Computed values

Na$_{2}$LiAu$_{3}$C$_{6}$ (R32) by DFT-HSE06 (remark: doubtful: it includes the strain energy of another functional's geometry) → alloy formation enthalpy from the P$\bar{6}$m2 parent compounds LiAuC$_{2}$ and NaAuC$_{2}$ 3.749 meV/atom